{"compound": "reaction Ru(dmbd)(CO)3* → Ru(dmbd)(CO)2* + CO* on Ru(0001) precovered with 7.5 H per nm²", "system": "1.59 nm² cell, dmbd: 2,3-dimethylbutadiene", "method": "harmonic transition-state theory on optB88-vdW//rev-vdW-DF2", "remark": "the same calculation in rev-vdW-DF2 missed its lab check on clean surfaces' barriers; may be too fast, as any rise to the separated fragments isn't counted", "log10 of the reactive sticking coefficient at 300 °C, neglecting site blocking by the layer": 0.0}
{"compound": "the reaction Si2H6* → SiH3SiH2* + H* on Mo(110) precovered with 10.7 F per nm²", "system": "1.12 nm² cell", "method": "harmonic transition-state theory on optB88-vdW//rev-vdW-DF2", "remark": "the same calculation in rev-vdW-DF2 missed its lab check on clean surfaces' barriers; the layer has a lower arrangement that the search missed; any barrier to entering the layer is left out", "log10 of the reactive sticking coefficient at 300 °C, neglecting site blocking by the layer": 0.0}
{"compound": "reaction Rh(acac)(cod)* → Rh(cyclo[CH2CH2CHCHCH2CHCHCH])(acac)* + H* on Rh(111) precovered with 10.2 H per nm²", "system": "1.57 nm² cell, acac: acetylacetonate, cod: 1,5-cyclooctadiene", "method": "harmonic transition-state theory on optB88-vdW//rev-vdW-DF2", "remark": "the same calculation in rev-vdW-DF2 missed its lab check on clean surfaces' barriers; any barrier to entering the layer is left out; may be too fast, as any rise to the separated fragments isn't counted", "log10 of the reactive sticking coefficient at 300 °C, neglecting site blocking by the layer": 0.0}